Formula	Symmetry	System	Functional	Magnetic moment per atom [μB/atom]
scheelite-type YCrO4	-	under biaxial strain of +2% in the (001) plane, other dimensions fixed	SCAN	0.17
Lu3Ni8Al	P63/mmc	-	PBE	0.00
Nb2MnSi6	C222	biaxial ε∥ = +1%, (001) plane	LDA	0.08
V4SSe7	P3m1	-	LDA	0.07